AuCuTeSe3 (space group P21/m), Po substituting for Te, 1 in 8 by HSE06 (remark: doubtful: it includes the strain energy of another functional's geometry) => substitution energy 0.22 eV
super-Cmcm indium antimonide, Ti substitutional on In (site 1 of 2), 1 in 12 by OFR2 (remark: doubtful: it includes the strain energy of another functional's geometry) => substitution energy 0.35 eV
Hg<sub>2</sub>Zn<sub>3</sub>S<sub>4</sub>Se (space group Cm), Sb substitutional on S (site 3 of 4), 1 in 20 by PBEsol => substitution energy 2.33 eV
Ru<sub>2</sub>Al<sub>3</sub> (space group I4/mmm), Cd substitutional on Ru, 1 in 10 by PET-MAD-S 1.6 (machine-learned potential) => substitution energy 2.19 eV
half-Heusler ZrNiGe (space group F-43m), B substitutional on Ge, 1 in 8 by PBEsol => substitution energy 3.08 eV
strontium orthogermanate (space group P2<sub>1</sub>/c), Se substitutional on O (site 1 of 4), 1 in 16 by r²SCAN => substitution energy 3.46 eV
K2PbO3 (space group Cmc21), Sc substituting for Pb, 1 in 6 by r²SCAN => substitution energy -4.86 eV
LaCoH<sub>6</sub> (space group R-3m), Zr substitutional on La, 1 in 4 by PBEsol => substitution energy 2.56 eV
Pb7S5Se2 (space group C2/m), In substituting for Pb (site 1 of 4), 1 in 21 by SG4 (remark: doubtful: it includes the strain energy of another functional's geometry) => substitution energy 0.49 eV
A15 Nb<sub>3</sub>Au, In substitutional on Au, 1 in 8 by PBEsol => substitution energy 0.44 eV
MgLaRhSi<sub>2</sub> (space group I-4m2), Al substitutional on Si, 1 in 10 by MACE-MPA-0 (machine-learned potential) => substitution energy 0.65 eV
La<sub>6</sub>IrCo (space group R-3), Ni substitutional on Co, 1 in 4 by PBEsol => substitution energy -0.08 eV
Rb<sub>2</sub>SrSn<sub>2</sub>Se<sub>4</sub> (space group C2/m), P substitutional on Se (7-fold site), 1 in 12 by PBEsol => substitution energy 2.11 eV
Ba2AgAuSb2 (space group P-6m2), Ge substituting for Sb (next to 3 Ag), 1 in 8 by r²SCAN => substitution energy 1.44 eV
LiNbO3-type zinc metagermanate, B substitutional on Ge, 1 in 8 by r²SCAN => substitution energy 0.94 eV
CaCo<sub>2</sub>Ga<sub>3</sub> (space group Cmcm), Cd substitutional on Ga (9-fold site), 1 in 12 by SG4 (remark: doubtful: it includes the strain energy of another functional's geometry) => substitution energy 1.48 eV
TiMoSiGe (space group Pmm2), Bi substitutional on Ge, 1 in 8 by HSE06 => substitution energy 1.65 eV
TiSi2-type RuAl<sub>2</sub>, Br substitutional on Ru, 1 in 8 by r²SCAN => substitution energy 6.85 eV
Li<sub>2</sub>InGaS<sub>4</sub> (space group I-4), Ge substitutional on In, 1 in 4 by r²SCAN => substitution energy 2.12 eV
rhombohedral Sb (space group R-3m), Li substituting for Sb, 1 in 32 by r²SCAN => substitution energy -0.15 eV
TaWS<sub>3</sub>Se (space group P1), Bi substitutional on Se (next to 2 Ta and 1 W), 1 in 4 by PET-MAD-S 1.6 (machine-learned potential) (remark: doubtful: it includes the strain energy of another functional's geometry) => substitution energy 2.12 eV
Ti<sub>2</sub>Si<sub>3</sub> (space group Fmmm), Sb substitutional on Si (site 1 of 2), 1 in 18 by HSE06 => substitution energy 0.60 eV
MnPd<sub>5</sub>Ga (space group P4/mmm), Ni substitutional on Pd (12-fold site), 1 in 20 by r²SCAN (remark: doubtful: it includes the strain energy of another functional's geometry) => substitution energy 0.59 eV
Ca2HfO4 (space group Pbam), Bi substituting for Hf, 1 in 4 by AM05 (remark: doubtful: it includes the strain energy of another functional's geometry) => substitution energy 8.26 eV
NbSn<sub>3</sub>S<sub>8</sub> (space group P3m1), I substitutional on S (site 3 of 8), 1 in 24 by BEEF-vdW (remark: doubtful: the cells may differ in a second way, such as a distortion that only some of them made, so their differences needn't come from the stated change) => substitution energy 0.61 eV
WSi<sub>4</sub>C<sub>5</sub> (space group R3m), Sn substitutional on Si (site 4 of 4), 1 in 16 by PET-MAD-S 1.6 (machine-learned potential) (remark: doubtful: the cells may differ in a second way, such as a distortion that only some of them made, so their differences needn't come from the stated change) => substitution energy 3.34 eV
Sr<sub>2</sub>Ga<sub>2</sub>Al (space group C2/m), Ge substitutional on Ga (9-fold site), 1 in 12 by HSE06 => substitution energy -0.59 eV
B<sub>4</sub>PAsSb<sub>2</sub> (space group Pmm2), Te substitutional on As, 1 in 8 by LDA (remark: doubtful: it includes the strain energy of another functional's geometry) => substitution energy 1.67 eV
tellurium (space group P3<sub>1</sub>21), Sn substitutional, 1 in 27 by PBEsol (remark: doubtful) => substitution energy -0.25 eV
MoSn<sub>2</sub> (space group I4/mcm), Ge substitutional on Sn, 1 in 16 by MACE-MPA-0 (machine-learned potential) => substitution energy 0.25 eV
manganese (space group I-43m), Zn substitutional (site 3 of 4), 1 in 29 by PBEsol (remark: doubtful: the cells may be in different spin or electronic states, so their differences needn't come from the stated change) => substitution energy 1.41 eV
RuCo2CuAl4 (space group C2/m), Ir substituting for Co, 1 in 8 by r2SCAN+rVV10 => substitution energy -0.90 eV